First-principles data

At the scalar-relativistic r2SCAN level, an isolated pair of neutral Sr and Tl atoms (lowest electronic state found, the interaction energy over the bare nuclei's repulsion) (remark: not checked against measurements) shows an interatomic screening function at 0.35 Å separation of 0.0824, an interatomic screening function at 0.4 Å separation of 0.0650, an interatomic screening function at 0.45 Å separation of 0.0514, an interatomic screening function at 0.5 Å separation of 0.0407, an interatomic screening function at 0.6 Å separation of 0.0267 and an interatomic screening function at 0.7 Å separation of 0.0183. At the scalar-relativistic r2SCAN level, an isolated pair of neutral Ga and I atoms (lowest electronic state found, the interaction energy over the bare nuclei's repulsion) (remark: not checked against measurements) shows an interatomic screening function at 1.3 Å separation of 0.00268, an interatomic screening function at 1.4 Å separation of 0.00189, an interatomic screening function at 1.5 Å separation of 0.00130, an interatomic screening function at 1.6 Å separation of 0.000853, an interatomic screening function at 1.8 Å separation of 0.000258 and an interatomic screening function at 2 Å separation of -8.15e-05. At the scalar-relativistic r2SCAN level, a single gas-phase pair of neutral Sc and Nb atoms (lowest-lying state found, rV(r)/(Z_1Z_2) in atomic units) (remark: not checked against measurements) shows an interatomic screening function at 0.6 Å separation of 0.0417, an interatomic screening function at 0.7 Å separation of 0.0292, an interatomic screening function at 0.8 Å separation of 0.0199, an interatomic screening function at 0.9 Å separation of 0.0135, an interatomic screening function at 1 Å separation of 0.00942 and an interatomic screening function at 1.1 Å separation of 0.00649. According to scalar-relativistic r2SCAN, a single gas-phase pair of neutral Sb and Au atoms (lowest-lying state found, rV(r)/(Z_1Z_2) in atomic units) (remark: not checked against measurements) has an interatomic screening function at 0.9 Å separation of 0.00808, an interatomic screening function at 1 Å separation of 0.00570, an interatomic screening function at 1.1 Å separation of 0.00405, an interatomic screening function at 1.2 Å separation of 0.00287, an interatomic screening function at 1.3 Å separation of 0.00199 and an interatomic screening function at 1.4 Å separation of 0.00136. At the scalar-relativistic r2SCAN level, a single gas-phase pair of neutral Co and Zr atoms (lowest-lying state found, rV(r)/(Z_1Z_2) in atomic units) (remark: not checked against measurements) shows an interatomic screening function at 0.6 Å separation of 0.0374, an interatomic screening function at 0.7 Å separation of 0.0238 and an interatomic screening function at 0.8 Å separation of 0.0150. At the scalar-relativistic r2SCAN level, an isolated pair of neutral Cl and Hf atoms (lowest electronic state found, the interaction energy over the bare nuclei's repulsion) (remark: not checked against measurements; lacks spin-orbit coupling, which matters here) shows an interatomic screening function at 1.6 Å separation of 0.000525, an interatomic screening function at 1.8 Å separation of -0.000125 and an interatomic screening function at 2 Å separation of -0.000470. At the scalar-relativistic r2SCAN level, an isolated pair of neutral Cl and Cs atoms (lowest electronic state found, the interaction energy over the bare nuclei's repulsion) (remark: not checked against measurements) shows an interatomic screening function at 0.6 Å separation of 0.0430, an interatomic screening function at 0.7 Å separation of 0.0304, an interatomic screening function at 0.8 Å separation of 0.0225, an interatomic screening function at 0.9 Å separation of 0.0172, an interatomic screening function at 1 Å separation of 0.0132 and an interatomic screening function at 1.1 Å separation of 0.0101. At the scalar-relativistic r2SCAN level, a single gas-phase pair of neutral S and Ar atoms (lowest-lying state found, rV(r)/(Z_1Z_2) in atomic units) (remark: not checked against measurements) shows an interatomic screening function at 2.8 Å separation of 9.84e-05, an interatomic screening function at 3 Å separation of 3.83e-05 and an interatomic screening function at 3.25 Å separation of 3.99e-06. At the scalar-relativistic r2SCAN level, a single gas-phase pair of neutral Sc and Mo atoms (lowest-lying state found, rV(r)/(Z_1Z_2) in atomic units) (remark: not checked against measurements) shows an interatomic screening function at 0.6 Å separation of 0.0414, an interatomic screening function at 0.7 Å separation of 0.0287, an interatomic screening function at 0.8 Å separation of 0.0192, an interatomic screening function at 0.9 Å separation of 0.0128, an interatomic screening function at 1 Å separation of 0.00874 and an interatomic screening function at 1.1 Å separation of 0.00594. At the scalar-relativistic r2SCAN level, a single gas-phase pair of neutral F and V atoms (lowest-lying state found, rV(r)/(Z_1Z_2) in atomic units) (remark: not checked against measurements; r2SCAN's free V atom has a configuration that isn't the lowest in CCSD(T)) shows an interatomic screening function at 0.7 Å separation of 0.0315, an interatomic screening function at 0.8 Å separation of 0.0209, an interatomic screening function at 0.9 Å separation of 0.0140, an interatomic screening function at 1 Å separation of 0.00907, an interatomic screening function at 1.1 Å separation of 0.00532 and an interatomic screening function at 1.2 Å separation of 0.00251. At the scalar-relativistic r2SCAN level, a single gas-phase pair of neutral H and K atoms (lowest-lying state found, rV(r)/(Z_1Z_2) in atomic units) (remark: not checked against measurements) shows an interatomic screening function at 1.2 Å separation of 0.0165, an interatomic screening function at 1.3 Å separation of 0.0107, an interatomic screening function at 1.4 Å separation of 0.00563, an interatomic screening function at 1.5 Å separation of 0.00119, an interatomic screening function at 1.6 Å separation of -0.00263 and an interatomic screening function at 1.8 Å separation of -0.00851. According to scalar-relativistic r2SCAN, a single gas-phase pair of neutral Nb and La atoms (lowest-lying state found, rV(r)/(Z_1Z_2) in atomic units) (remark: not checked against measurements) has an interatomic screening function at 0.35 Å separation of 0.0905, an interatomic screening function at 0.4 Å separation of 0.0711, an interatomic screening function at 0.45 Å separation of 0.0575, an interatomic screening function at 0.5 Å separation of 0.0473, an interatomic screening function at 0.6 Å separation of 0.0323 and an interatomic screening function at 0.7 Å separation of 0.0217. At the scalar-relativistic r2SCAN level, an isolated pair of neutral Be and Ar atoms (lowest electronic state found, the interaction energy over the bare nuclei's repulsion) (remark: not checked against measurements) shows an interatomic screening function at 1.3 Å separation of 0.0109, an interatomic screening function at 1.4 Å separation of 0.00809, an interatomic screening function at 1.5 Å separation of 0.00620, an interatomic screening function at 1.6 Å separation of 0.00489, an interatomic screening function at 1.8 Å separation of 0.00331 and an interatomic screening function at 2 Å separation of 0.00240. According to scalar-relativistic r2SCAN, an isolated pair of neutral Sr and Nb atoms (lowest electronic state found, the interaction energy over the bare nuclei's repulsion) (remark: not checked against measurements) has an interatomic screening function at 2.2 Å separation of 4.52e-05, an interatomic screening function at 2.4 Å separation of -5.56e-05 and an interatomic screening function at 2.6 Å separation of -0.000116. At the scalar-relativistic r2SCAN level, a single gas-phase pair of neutral Zr and Xe atoms (lowest-lying state found, rV(r)/(Z_1Z_2) in atomic units) (remark: not checked against measurements; r2SCAN's free Zr atom has a configuration that isn't the lowest in CCSD(T)) shows an interatomic screening function at 1.8 Å separation of 0.000923, an interatomic screening function at 2 Å separation of 0.000502, an interatomic screening function at 2.2 Å separation of 0.000260, an interatomic screening function at 2.4 Å separation of 0.000123, an interatomic screening function at 2.6 Å separation of 5.15e-05 and an interatomic screening function at 2.8 Å separation of 1.6e-05. At the scalar-relativistic r2SCAN level, an isolated pair of neutral Fe and Ir atoms (lowest electronic state found, the interaction energy over the bare nuclei's repulsion) (remark: not checked against measurements; lacks spin-orbit coupling, which matters here) shows an interatomic screening function at 1.6 Å separation of 0.000147, an interatomic screening function at 1.8 Å separation of -0.000125 and an interatomic screening function at 2 Å separation of -0.000229.